Simulation summary

Within r²SCAN on r²SCAN+rVV10 geometries, reacted Zr(NMe2)4 (turned into C8H25N4Zr (with H from the slab, on Hf and O)) on amorphous HfO2 with 6.7 OH groups/nm² (0.84 nm⁻² coverage) (remark: one small patch, and a learned potential made the glass; other products may be lower) is found to have an adsorbate-induced vacuum level shift relative to the adsorbate-free surface of -0.56 eV.
Reacted ClF3 (split into ClF (with no bond to the surface), CH3F (with CH3 from the slab, with no bond to the surface) and F (on Si)) on amorphous SiO2 with 4.1 Si-CH3 per nm² (coverage 0.69 per nm²) was studied in r²SCAN on r²SCAN+rVV10 geometries (remark: one small patch, and a learned potential made the glass; other products may be lower), where its adsorbate-induced vacuum level shift relative to the adsorbate-free surface equals 0.40 eV.
Intact adsorbed thiophene on amorphous Al2O3 with 7.2 OH groups/nm² (0.90 nm⁻² coverage) was studied in r²SCAN on r²SCAN+rVV10 geometries (remark: one small patch, and a learned potential made the glass; the surface is metastable, as it has a lower form; a bond of the surface opens), where its adsorbate-induced vacuum level shift relative to the adsorbate-free surface equals -0.01 eV.
Within r²SCAN on r²SCAN+rVV10 geometries, reacted trifluoroacetylacetone (enol) (turned into C5H6F3O2 (with H from the slab, on Si)) on H-terminated Si(100)-(2×1) (one H per dimer atom) (0.85 nm⁻² coverage) (remark: other products may be lower) is found to have an adsorbate-induced vacuum level shift relative to the adsorbate-free surface of 0.07 eV.